| compound | symmetry | case | method | result | measured |
|---|---|---|---|---|---|
| WOI2 | No. 12 | - | r2SCAN+rVV10 | density 7.42 g/cm³; energy above competing phases 82 meV/atom; cohesive energy 4.38 eV/atom; states at Fermi level 0.37 per eV per atom | - |
| K2BaMnFe2O6 | No. 122 | - | r2SCAN+U | density 4.11 g/cm³; energy above competing phases 26 meV/atom | - |
| AuCAs | No. 147 | - | r2SCAN+rVV10 | density 9.05 g/cm³; energy above competing phases 100 meV/atom; cohesive energy 4.77 eV/atom; states at Fermi level 0.22 per eV per atom | - |
| Cu2HgRuSe4 | No. 4 | - | r2SCAN+rVV10 | density 7.98 g/cm³; energy above competing phases 56 meV/atom; cohesive energy 3.58 eV/atom; states at Fermi level 0.08 per eV per atom | - |
| AgHg4SbSe3 | No. 215 | - | r2SCAN+rVV10 | density 8.22 g/cm³; energy above competing phases 136 meV/atom; cohesive energy 1.93 eV/atom; states at Fermi level 0.08 per eV per atom | - |
| RuAl2Si | No. 166 | - | r²SCAN | density 4.60 g/cm³; energy above competing phases 255 meV/atom; cohesive energy 4.86 eV/atom; states at Fermi level 0.41 per eV per atom | - |
| Cu3Zn2O5 | No. 3 | - | r²SCAN | density 5.94 g/cm³; energy above competing phases 38 meV/atom; cohesive energy 3.96 eV/atom | - |
| Ag2HfSiO5 | P21/c | - | r2SCAN+rVV10 | density 7.16 g/cm³; energy above competing phases 49 meV/atom; cohesive energy 5.91 eV/atom | - |
| Ca2SnS4 | No. 11 | - | r2SCAN+rVV10 | density 3.37 g/cm³; energy above competing phases 239 meV/atom; cohesive energy 4.29 eV/atom | Ca2SnS4 (orthorhombic, Pnma): density 2.9256 g/cm³ (calculated from X-ray cell) |
| Mn4Ni3Cu8Au | No. 123 | - | r²SCAN | density 9.27 g/cm³; energy above competing phases 76 meV/atom; cohesive energy 3.92 eV/atom; states at Fermi level 0.40 per eV per atom | - |
| V9Os3Ir2B22 | No. 187 | - | r²SCAN | density 8.81 g/cm³; energy above competing phases 39 meV/atom; cohesive energy 6.63 eV/atom; states at Fermi level 0.38 per eV per atom | - |
| Y2PtP2S | No. 1 | - | r2SCAN+rVV10 | density 5.90 g/cm³; energy above competing phases 221 meV/atom; cohesive energy 5.68 eV/atom; states at Fermi level 0.31 per eV per atom | - |
| Ca2VO4F | No. 15 | - | r²SCAN | density 3.08 g/cm³; cohesive energy 5.96 eV/atom | - |
| LaCoInO5 | No. 148 | - | r2SCAN+U | density 6.79 g/cm³; energy above competing phases 58 meV/atom | - |
| Al2TiS4 | No. 91 | spin polarisation off | r2SCAN+rVV10 | density 3.05 g/cm³; cohesive energy 4.81 eV/atom; states at Fermi level 0.426 per eV per atom | - |
| MgAlPO | No. 3 | - | r2SCAN+rVV10 | density 2.70 g/cm³; energy above competing phases 84 meV/atom; cohesive energy 4.79 eV/atom | - |
| CuFe2HfC2O4F12 | C2/c | - | r2SCAN+rVV10 | density 3.72 g/cm³; energy above competing phases 65 meV/atom; cohesive energy 5.10 eV/atom | - |
| Li4InO2 | No. 166 | spin polarisation off | r²SCAN | density 3.72 g/cm³; cohesive energy 3.70 eV/atom; states at Fermi level 0.074 per eV per atom | - |
| YNb3O6 | No. 1 | - | r²SCAN | density 5.89 g/cm³; cohesive energy 6.88 eV/atom | - |
| Cr5Te8 | No. 164 | - | r²SCAN | density 6.30 g/cm³; cohesive energy 3.17 eV/atom; states at Fermi level 0.324 per eV per atom | - |
| Zn3ZrS5 | No. 31 | - | r2SCAN+rVV10 | density 4.08 g/cm³; energy above competing phases 17 meV/atom; cohesive energy 4.16 eV/atom | - |
| Ta2ReOs3Al2 | No. 224 | - | r²SCAN | density 16.31 g/cm³; energy above competing phases 49 meV/atom; cohesive energy 7.43 eV/atom; states at Fermi level 0.49 per eV per atom | - |
| NiGaSbS4 | No. 156 | - | r2SCAN+rVV10 | density 4.44 g/cm³; energy above competing phases 53 meV/atom; cohesive energy 3.80 eV/atom | - |
| TiSnO2 | No. 11 | - | r2SCAN+U+rVV10 | density 5.42 g/cm³; energy above competing phases 86 meV/atom; states at Fermi level 0.18 per eV per atom | - |